Calculated properties

monoclinic titanium molybdenum nitride Ti4MoN5 (C2/m, monoclinic) by PET-MAD-S 1.6 (machine-learned potential) -> K0 275 GPa
tetragonal Y2PS (P4/mmm, tetragonal) by DFT-PBE -> K0 91 GPa
rhombohedral titanium indium oxide Ti3InO6 (R3, rhombohedral) by MACE-MPA-0 (machine-learned potential) -> K0 163 GPa
monoclinic MoNbW2Ge2Si6 (Pm, monoclinic) by PET-MAD-S 1.6 (machine-learned potential) -> K0 178 GPa
RuIrCo3 (I4mm) by MACE-MPA-0 (machine-learned potential) -> K0 242 GPa
tetragonal CoPtNi intermetallic (P4/nmm, tetragonal) by EAM (force field) -> K0 192 GPa
CoAgAl (P3m1) by EAM (force field) -> K0 133 GPa
rhombohedral ZnPbSeTe (R3m, rhombohedral) by PET-MAD-S 1.6+D3(BJ) (machine-learned potential) -> K0 23 GPa
GdGaO3 (R3c) by MACE-MPA-0+D3(BJ) (machine-learned potential) -> K0 141 GPa
orthorhombic indium gallium aluminum phosphide InGaAlP3 (Imm2, orthorhombic) by DFT-PBE -> K0 72 GPa
monoclinic scandium yttrium aluminum nitride Sc3YAl2N6 (C2, monoclinic) by DFT-PBE -> K0 163 GPa
hexagonal titanium niobium nitride TiNbN2 (P-6m2, hexagonal) by SevenNet-0 (machine-learned potential) -> K0 320 GPa
hexagonal MgZn3 intermetallic (P63/mmc, hexagonal) by DFT-r2SCAN -> K0 71 GPa
Al7InP6As2 (C2) by DFT-PBE -> K0 76 GPa
monoclinic Al2GaAs2P (Cm, monoclinic) by MACE-MPA-0+D3(BJ) (machine-learned potential) -> K0 89 GPa
cubic Ga4Sb3As (P-43m, cubic) by DFT-PBE -> K0 48 GPa
monoclinic Al2AsSb (Cm, monoclinic) by SevenNet-l3i5 (machine-learned potential) -> K0 56 GPa
trigonal Cd6S3TeSe2 (P31m, trigonal) by PET-OMat-S+D3(BJ) (machine-learned potential) -> K0 52 GPa
cubic aluminium (Al) (Fm-3m, cubic) by DFT-PBE -> K0 77 GPa [lab value: bulk modulus = 75 GPa (adiabatic)]
PdRuIrNiSi8 (P2/m) by PET-OMat-S (machine-learned potential) -> K0 152 GPa
Co2Ni (P-3m1) by SevenNet-0 (machine-learned potential) -> K0 174 GPa
orthorhombic PbSiGe6 (Amm2, orthorhombic) by GFN1-xTB (tight binding) -> K0 58 GPa
monoclinic Al6N4AsP (Cm, monoclinic) by MACE-MPA-0 (machine-learned potential) -> K0 145 GPa
orthorhombic WMoTa2Ti4Si8 (Amm2, orthorhombic) by PET-MAD-S 1.6 (machine-learned potential) -> K0 159 GPa
Fe2Co2PdPtMn2 (R3m) by MACE-MPA-0 (machine-learned potential) -> K0 137 GPa
LaY3Zr4O14 (R-3m) by SevenNet-0+D3(BJ) (machine-learned potential) -> K0 164 GPa
trigonal WNb2CN2 (P3m1, trigonal) by PET-OMAD-S (machine-learned potential) -> K0 319 GPa
monoclinic BiSbSeTe2 (Cm, monoclinic) by PET-MAD-S 1.6 (machine-learned potential) -> K0 22 GPa
orthorhombic NiPdGeSi (Pmc21, orthorhombic) by PET-OMat-S (machine-learned potential) -> K0 138 GPa
rhombohedral barium calcium platinum oxide BaCaPt3O8 (R3m, rhombohedral) by SevenNet-0 (machine-learned potential) -> K0 120 GPa
rhombohedral Ti2CO (R-3m, rhombohedral) by MACE-MPA-0 (machine-learned potential) -> K0 213 GPa
monoclinic RhCu2Ag intermetallic (P2/m, monoclinic) by DFT-PBEsol -> K0 179 GPa